Calculations on IrTi2WO8 (#35) (at p = 20 GPa) with r2SCAN yield a DOS near EF (about ±0.4 eV) of 0.197 states/eV per atom. Calculations on InAl4P2Sb3 (#44) (under uniaxial strain of +1.5% in the [001] direction) with vdW-DF2 yield a cell volume per atom of 29.0 Å^3/atom.